Calculated properties

* C1 Ti1 (Fm-3m, No. 225), (111) slab, C atom 1.65 Å below the topmost atom on the C-terminated side of a relaxed 17.5 Å thick (1×1) slab, other side Ti-terminated, cleaved between planes 1.25 Å apart: r2SCAN (remark: r2SCAN probably overstates the clean faces' magnetism) outward displacement from the bulk site 0.05 Å, lateral displacement from the bulk site 0.00 Å, Bader charge -1.46 e, shortest C-C distance 1.646 Å, atomic magnetic moment 0.00 μB
* gaseous TiCl(NH3), name: amminechlorotitanium: r²SCAN-D4//ωB97X-D3(BJ) (remark: not checked against measurements) anion vertical detachment energy 0.60 eV